When NbP (P63/mmc, no. 194) (started as NiAs type) is calculated with PET-OMAD-S (machine-learned potential), the total-energy difference E − E_I41md is 63.65 meV per atom.